Simulation summary

[r2SCAN+rVV10] Be3CsI5Se (C2): magnetic moment = 0.00 μB/atom
[r2SCAN] LaTe2Tl (R3m): magnetic moment = 0.00 μB/atom